Simulation summary

PdZn4 (Immm) / r²SCAN / electronic DOS in a window of about ±0.2 eV centered on the Fermi energy 0.278 states/eV per atom
Ga2F3 (C2/m), at 8 GPa / HSE / calculated band-gap energy 2.8 eV
trigonal KYFeCl6 (P312, trigonal) / GGA-PBEsol / atomic volume 28 Å^3/atom
1T-PdSe2 (P-3m1), +1.2% shear strain between [0001] and [1-100] / OFR2 / electronic DOS in a window of about ±0.2 eV centered on the Fermi energy 0.395 states/eV per atom / average v_F 5.278 10⁵ m/s / strain-induced change in total energy 0.183 meV/atom / shear stress σ_s 0.254 GPa